Simulation summary

DFT-HSE06 gives Ni6CuAgAl4 [#139] an E_f of -0.43 eV atom⁻¹. DFT-r2SCAN predicts that CsRbAuP [#40] has a harmonic mean of the directional hole effective masses of 1.407 m_0.